PBEsol on HSE06 geometries run on zincite (ZnO), Ag–F defect pair (Ag_Zn–F_O), q = +1, S = 1/2, approximate Cs symmetry finished: sum of Ag atomic spin populations = 0.33 electrons, sum of F atomic spin populations = 0.00 electrons, sum of O atomic spin populations = 0.59 electrons, sum of Zn atomic spin populations = 0.08 electrons
DD-PBE0 on HSE06 geometries run on monoclinic HfO2, Ag dopant on a Hf site (Ag_Hf), charge state 0, total spin 1/2, approximate point group C1 finished: sum of Ag atomic spin populations = 0.00 electrons, sum of Hf atomic spin populations = -0.03 electrons, sum of O atomic spin populations = 1.02 electrons